Ba4SbBiO in I4mm, tetragonal, substitutional Te impurity at the Sb site, substituted fraction x = 1/5; r2SCAN+D4 (remark: doubtful); total magnetic moment per cell: 0.000 μB; largest on-site spin moment: 0.000 μB
Mg2PtSn in P63/mmc, (0001) surface, 12.6 Å film; DFT-PBEsol; surface energy σ: 0.98 J m⁻²
Mg5In (1 0 0) in Amm2, orthorhombic, 8.1 Å slab; HSE03; work function φ: 3.49 eV
ordered Hf0.75Zr0.25Sb0.5As0.5 in P3m1, trigonal, neutral As interstitial, 32-atom host supercell; DFT-PBEsol; N(E) within ~0.4 eV of E_F: 0.372 states/eV per atom
CuIn2AsS2 (1 0 0) in I-4m2, tetragonal, 10.2 Å slab; DFT (r2SCAN); surface energy σ: 0.55 J m⁻²
Fe2CoPt3 (1 1 0) in P2/m, monoclinic, 9.2 Å slab; DFT (r2SCAN); surface energy σ: 2.14 J m⁻²
monoclinic wolframite-type CuWO4 (0 0 1), 5.0 Å slab; PBEsol+DMFT (remark: not the ground state); maximum dynamically screened moment of a d shell in the paramagnetic state: 0.894 μB; maximum equal-time d-shell moment: 0.965 μB
ordered La4SbSe2.5S0.5 in Cm, monoclinic, pair in the far arrangement; HSE12s; N(E) within ~0.4 eV of E_F: 0.459 states/eV per atom
Ba2NiO4 in I4/mmm; r2SCAN+rVV10; atomic volume: 14.3 Å^3/atom
Pd8AgZn2 in C2/m, monoclinic; DFT-PBEsol; Debye temperature from elastic constants: 302.9 K
ordered GeSe0.5Te0.5 in R3m, rhombohedral; BLYP (remark: doubtful: it includes the strain energy of another functional's geometry); formation energy: -0.09 eV per atom
InAl7P3As5 in Cm, neutral P vacancy (next to 2 Al and 2 In), 48-atom cell; DFT (LDA) (remark: doubtful); total magnetic moment per cell: 0.229 μB; largest on-site spin moment: 0.051 μB
SrLa4Ag5, (110) film, about 8 Å thick, with Au for the outermost Ag; optB88-vdW; N(E) within ~0.2 eV of E_F: 0.966 states/eV per atom
BiSb3S3Te3 in Pm, monoclinic, sheet, 1L; HSE06+D3 (remark: doubtful); E_vac − E_VBM: 5.53 eV
SnGe4O9 in C2, monoclinic; DFT (LDA); theoretical widest band gap in the vicinity of the Fermi level: 3.253 eV; theoretical HOMO-LUMO gap: 3.253 eV
In5Sn in R32, neutral Sn vacancy, 24-atom cell; DFT-PBEsol (remark: doubtful); N(E) within ~0.4 eV of E_F: 0.538 states/eV per atom